TaNbC2 (P-6m2, #187), (11-20) surface, 3.7 Å slab by DFT-r2SCAN -> E_surf 2.29 J m⁻²
zinc-blende CdS (F-43m), (110) surface, 8.4 Å film by PET-MAD-S 1.6+D3(BJ) (machine-learned potential) -> E_surf 0.57 J m⁻²
CsCl-type IrAl, (110) surface, 14.8 Å slab by DFT (LDA) (remark: doubtful: it includes the strain energy of another functional's geometry) -> E_surf 2.10 J m⁻²
LiAg2 (P-3m1, #164), (0001) surface, 6.8 Å slab by PET-OMat-S (machine-learned potential) -> E_surf 0.53 J m⁻²
ilmenite NaSbO3, (11-20) surface, 5.3 Å slab by optB88-vdW (remark: doubtful: it includes the strain energy of another functional's geometry) -> E_surf 0.98 J m⁻²
Fe4Ni (I4/m), (110) surface, 13.5 Å film by r2SCAN+rVV10 (remark: doubtful: it includes the strain energy of another functional's geometry) -> E_surf 3.04 J m⁻²
Li2ClF (P4/mmm), (110) surface, 11.9 Å film by PBEsol+D3(BJ) (remark: doubtful: the cells may differ in a second way, such as a distortion that only some of them made, so their differences needn't come from the stated change) -> E_surf 0.21 J m⁻²
Hf2Ta3 (C2/m), (100) surface, 20.7 Å film by DFT (LDA) -> E_surf 2.14 J m⁻²
MgCuO2 (I41/amd, #141), (001) surface, 4.5 Å slab by DFT (LDA) -> E_surf 0.64 J m⁻²
Ta2NbC3 (P-3m1), (10-10) surface, 8.2 Å film by revPBE (remark: doubtful: it includes the strain energy of another functional's geometry) -> E_surf 3.23 J m⁻²
TaVP2 (Imm2, #44), (010) surface, 6.6 Å slab by DFT-r2SCAN (remark: doubtful: it includes the strain energy of another functional's geometry) -> E_surf 2.74 J m⁻²
Sc3In2N5 (C2/m, #12), (100) surface, 13.8 Å slab by SevenNet-l3i5 (machine-learned potential) -> E_surf 1.58 J m⁻²
CoSbO4 (Imma, #74), (110) surface, 6.3 Å slab by DFT-PBEsol -> E_surf 1.08 J m⁻²
Te-I, (10-11) surface, 11.6 Å slab by PBE+D3(BJ) (remark: doubtful: it includes the strain energy of another functional's geometry) -> E_surf 0.88 J m⁻²
B2 NiMn, (110) surface, 4.1 Å slab by MEAM (force field) -> E_surf 1.33 J m⁻²
NiCu2 (Immm, #71), (100) surface, 6.2 Å slab by PET-OMat-S (machine-learned potential) -> E_surf 1.95 J m⁻²
InGaNAs (P3m1, #156), (11-20) surface, 5.6 Å slab by PET-OMat-S (machine-learned potential) -> E_surf 0.12 J m⁻²
SnGeO4 (Cmmm, #65), (010) surface, 16.4 Å slab by rigid-ion Morse (force field) -> E_surf 1.91 J m⁻²
NiP2O6 (P-31m, #162), (11-20) surface, 6.7 Å slab by DFT-PBEsol (remark: not the ground state) -> E_surf 1.36 J m⁻²
TiTaRu2 (Fm-3m, #225), (110) surface, 4.4 Å slab by LDA (VWN) (remark: doubtful: it includes the strain energy of another functional's geometry) -> E_surf 2.52 J m⁻²
delta-Al3Ni2, (10-10) surface, 7.0 Å slab by PET-OMat-S (machine-learned potential) -> E_surf 2.17 J m⁻²
Ir3Rh (I4/mmm, #139), (100) surface, 5.7 Å slab by DFT-PBE (remark: doubtful: it includes the strain energy of another functional's geometry) -> E_surf 2.73 J m⁻²
W, (111) surface, 4.6 Å slab by RPBE (remark: doubtful: it includes the strain energy of another functional's geometry) -> E_surf 3.43 J m⁻²; vs lab value: W (bcc, Im-3m): mean surface energy 2.8 J/m²
ZrTi2N3 (P-3m1, #164), (10-10) surface, 10.6 Å slab by DFT-PBEsol -> E_surf 2.89 J m⁻²
NaAgO (I4/mmm, #139), (110) surface, 19.9 Å slab by DFT-PBEsol -> E_surf 0.33 J m⁻²
MnZn (Pm-3m, #221), (110) surface, 8.5 Å slab by WC (remark: not the ground state; doubtful: it includes the strain energy of another functional's geometry) -> E_surf 1.84 J m⁻²
InAl3 (Pmmm, #47), (110) surface, 4.8 Å slab by DFT (LDA) (remark: doubtful: it includes the strain energy of another functional's geometry) -> E_surf 0.81 J m⁻²
monoclinic ZrO2 (P21/c, #14), (010) surface, 5.2 Å slab by PET-OMAD-S+D3(BJ) (machine-learned potential) -> E_surf 2.94 J m⁻²; vs lab value: ZrO2 (monoclinic, P21/c): mean surface energy 3.4 J/m² (surface enthalpy, anhydrous surface, averaged over facets, calorimetry on nanoparticles)
TiAlO3 (R3c, #161), (11-20) surface, 5.0 Å slab by DFT-PBEsol -> E_surf 1.41 J m⁻²
zinc-blende GaP (F-43m), (110) surface, 9.6 Å film by PBE+D3(BJ) -> E_surf 1.02 J m⁻²; vs lab value: surface energy 1.9 J/m² (zinc-blende, (110) face)
AgInSTe (R3m), (11-20) surface, 5.9 Å film by PBE+D3(BJ) (remark: doubtful: it includes the strain energy of another functional's geometry) -> E_surf 0.73 J m⁻²
TaNbAsP (Imm2, #44), (100) surface, 5.0 Å slab by PET-OMAD-S (machine-learned potential) -> E_surf 2.59 J m⁻²